Zn2Zr3O8 (C2/m) / r2SCAN / directional harmonic mean hole mass ⟨1/m$_{h}$*⟩⁻¹ 1.498 m0
tetragonal CuFe$_{3}$Pt$_{4}$ (P4/mmm, #123) / PBEsol+SOC / D(E) averaged from about 0.2 eV below to about 0.2 eV above E$_{F}$ 0.676 states/eV per atom / maximum spin magnetic moment on a single atom 2.813 μB / maximum magnitude of the site-projected orbital moment 0.063 μB
hcp Cd, at 4.5 GPa / WC / D(E) averaged from about 0.2 eV below to about 0.2 eV above E$_{F}$ 0.242 states/eV per atom
Ta4Ga3Al (Pmm2) / LDA / D(E) averaged from about 0.2 eV below to about 0.2 eV above E$_{F}$ 0.241 states/eV per atom